DFT results

Within r2SCAN, Ga7AlAs2Sb6 in Pm is found to have a formation energy from the elements of -0.3 eV per atom.
Ta3Nb2C5 in Immm was studied in r2SCAN-L (remark: doubtful: it includes the strain energy of another functional's geometry), where its formation energy from the elements equals -0.7 eV per atom.
Within r2SCAN, Nb4LiAlC2 in P-6m2 is found to have a formation energy from the elements of -0.4 eV per atom.
Within LDA, Co2FePd in P4/nmm is found to have a formation energy from the elements of 0.1 eV per atom.
Within PBEsol, Ir2AgCuAl6 in P3m1 is found to have a formation energy from the elements of -0.5 eV per atom.
Within TM, TaNb2Si2 in P4/mbm (remark: doubtful: it includes the strain energy of another functional's geometry) is found to have a formation energy from the elements of -0.8 eV per atom.
ZrTaCSn in P3m1 (ordered, space group P3m1, 33% unlike pairs) was studied in r2SCAN, where its formation energy from the elements equals -0.7 eV per atom.
Sb2O5 in Cmmm was studied in SevenNet-0 (machine-learned potential), where its formation energy from the elements equals -1.2 eV per atom. As measured, Sb2O5 (C2/c) has a formation enthalpy of -963 kJ/mol.
Fe7Mn3PdNi3 in P4mm was studied in PBEsol (remark: doubtful), where its formation energy from the elements equals 0.0 eV per atom.
In3Ga3S2Te4 in Cm was studied in MACE-MPA-0+D3(BJ) (machine-learned potential), where its formation energy from the elements equals -0.4 eV per atom.
HgGaSbS in R3m was studied in r2SCAN, where its formation energy from the elements equals -0.3 eV per atom.
Y2ScInN4 in Cmmm was studied in optB88-vdW (remark: doubtful: it includes the strain energy of another functional's geometry), where its formation energy from the elements equals -1.7 eV per atom.